At the DFT (r2SCAN) level, orthorhombic CrPt (Pmma, no. 51) (on the lattice of VPt) shows a mean nearest-neighbour distance of 2.652 angstrom and a mean bond length between the Cr site and its 12 nearest neighbours of 2.700 angstrom. According to HSE06+D3, triclinic HgGaBr₄ (P1̄, no. 2) (+4.5% biaxial strain in the (001) plane, other dimensions held) has a mean nearest-neighbour distance of 2.386 angstrom, a shortest Br–X distance (X in the first shell) of 2.310 angstrom and a largest Br–ligand distance in the first coordination shell of 2.614 angstrom. At the DFT (r2SCAN) level, In2Al3NSb4 (R3m) (on the lattice of In2Ga3NSb4) shows a mean nearest-neighbour distance of 2.510 angstrom and an Al-site bond distance averaged over the first neighbor shell of 2.516 angstrom. According to DFT (PBEsol), monoclinic Lu₆Se₅ (C2/m, no. 12) (on the lattice of Sc6Se5) has a mean nearest-neighbour distance of 2.677 angstrom and a mean bond length between the Lu site and its 5 nearest neighbours of 2.695 angstrom. At the DFT (PBEsol) level, ErTi2Ga4 (I4/mmm) (+1.5% biaxial strain in the (001) plane, other dimensions held) shows a mean nearest-neighbour distance of 2.719 angstrom, a shortest Er–X distance (X in the first shell) of 2.898 angstrom and a largest Er–ligand distance in the first coordination shell of 2.898 angstrom. According to DFT (PBEsol), CrAg4 (P-1) (on the lattice of CrPt4) has a mean nearest-neighbour distance of 2.717 angstrom and a mean bond length between the Ag site and its 12 nearest neighbours of 2.737 angstrom. According to DFT (PBEsol), monoclinic Pb₂Se₃ (C2/c, no. 15) (on the lattice of Pb2Te3) has a mean nearest-neighbour distance of 2.673 angstrom and a mean bond length between the Se site and its 6 nearest neighbours of 3.314 angstrom. According to DFT (PBEsol), orthorhombic FePtNi₃ (Imm2, no. 44) (on the lattice of FeCoNi3) has a mean nearest-neighbour distance of 2.347 angstrom and a mean bond length between the Pt site and its 12 nearest neighbours of 2.499 angstrom. At the DFT (r2SCAN) level, Y2AgCd (P4/mmm) (+3.6% biaxial strain in the (001) plane, other dimensions held) shows a mean nearest-neighbour distance of 3.243 angstrom, a shortest Cd–X distance (X in the first shell) of 3.307 angstrom and a largest Cd–ligand distance in the first coordination shell of 3.794 angstrom. At the DFT (r2SCAN) level, tetragonal YTiPt₂ (P4/mmm, no. 123) (on the lattice of YHfPt2) shows a mean nearest-neighbour distance of 2.859 angstrom and a mean bond length between the Ti site and its 8 nearest neighbours of 2.749 angstrom. At the r²SCAN+D3(BJ) level, trigonal Hf₂NbSe₂Te₄ (P3m1, no. 156) (+4.5% biaxial strain in the (0001) plane, other dimensions held) shows a mean nearest-neighbour distance of 2.815 angstrom, a shortest Hf–X distance (X in the first shell) of 2.713 angstrom and a largest Hf–ligand distance in the first coordination shell of 2.879 angstrom. According to DFT (r2SCAN), tetragonal Au₄CuZnGa₂ (P4/mmm, no. 123) (on the lattice of Rh4CuZnGa2) has a mean nearest-neighbour distance of 2.580 angstrom and a mean bond length between the Au site and its 8 nearest neighbours of 2.582 angstrom. According to DFT (PBEsol), monoclinic Mo₄Rh₈Co₃Ni (Cm, no. 8) (+2% biaxial strain in the (010) plane, other dimensions held) has a mean nearest-neighbour distance of 2.613 angstrom, a shortest Mo–X distance (X in the first shell) of 2.593 angstrom and a largest Mo–ligand distance in the first coordination shell of 2.811 angstrom. At the hybrid DFT (HSE06) level, tetragonal Fr₂AsOF₅ (I4mm, no. 107) (-2.4% uniaxial strain along [110], other dimensions held) shows a mean nearest-neighbour distance of 2.092 angstrom, a shortest O–X distance (X in the first shell) of 1.655 angstrom and a largest O–ligand distance in the first coordination shell of 1.655 angstrom. According to r²SCAN+D3(BJ), monoclinic NbSn₂Se₆ (C2/m, no. 12) (on the lattice of NbSn2S6) has a mean nearest-neighbour distance of 2.599 angstrom and a mean bond length between the Se site and its 3 nearest neighbours of 2.633 angstrom. At the r²SCAN+D3(BJ) level, α-Bi2SeO5 (Aem2) (+4.5% biaxial strain in the (010) plane, other dimensions held) shows a mean nearest-neighbour distance of 1.928 angstrom, a shortest Se–X distance (X in the first shell) of 1.702 angstrom and a largest Se–ligand distance in the first coordination shell of 1.721 angstrom. According to DFT (PBEsol), trigonal CrVMoN₃ (P3m1, no. 156) (on the lattice of CrVZrN3) (remark: doubtful) has a mean nearest-neighbour distance of 2.094 angstrom and a mean bond length between the Mo site and its 6 nearest neighbours of 2.182 angstrom. At the DFT (r2SCAN) level, monoclinic Cu₂HgGeSeS₂Te (Cm, no. 8) (on the lattice of Cu2HgSiSeS2Te) shows a mean nearest-neighbour distance of 2.365 angstrom and a mean bond length between the Ge site and its 4 nearest neighbours of 2.368 angstrom. According to DFT (r2SCAN), γ-TiAl (+1% uniaxial strain along [001], other dimensions held) has a mean nearest-neighbour distance of 2.812 angstrom, a shortest Al–X distance (X in the first shell) of 2.812 angstrom and a largest Al–ligand distance in the first coordination shell of 2.857 angstrom. At the DFT (r2SCAN) level, tetragonal Hf₂Ir₂Co₂InSn (P4̄m2, no. 115) (on the lattice of Hf2Ir2Co2ZnIn) shows a mean nearest-neighbour distance of 2.712 angstrom and a mean bond length between the Sn site and its 8 nearest neighbours of 2.713 angstrom. According to DFT (r2SCAN), orthorhombic BaSnBi₂ (Cmcm, no. 63) (+3% biaxial strain in the (100) plane, other dimensions held) has a mean nearest-neighbour distance of 3.336 angstrom, a shortest Ba–X distance (X in the first shell) of 3.618 angstrom and a largest Ba–ligand distance in the first coordination shell of 4.496 angstrom. At the DFT (PBEsol) level, trigonal Fe₃Ir₂Ni₅ (P3m1, no. 156) (+3% uniaxial strain along [0001], other dimensions held) shows a mean nearest-neighbour distance of 2.515 angstrom, a shortest Ni–X distance (X in the first shell) of 2.481 angstrom and a largest Ni–ligand distance in the first coordination shell of 2.614 angstrom. At the DFT (r2SCAN) level, HT-TiPtGe (Pnma) (+4.5% shear strain between [001] and [100]) shows a mean nearest-neighbour distance of 2.511 angstrom, a shortest Ge–X distance (X in the first shell) of 2.431 angstrom and a largest Ge–ligand distance in the first coordination shell of 2.861 angstrom. According to DFT (PBEsol), orthorhombic Mn₃Zn₁₁ (Immm, no. 71) (-3% biaxial strain in the (001) plane, other dimensions held) has a mean nearest-neighbour distance of 2.475 angstrom, a shortest Zn–X distance (X in the first shell) of 2.412 angstrom and a largest Zn–ligand distance in the first coordination shell of 2.775 angstrom.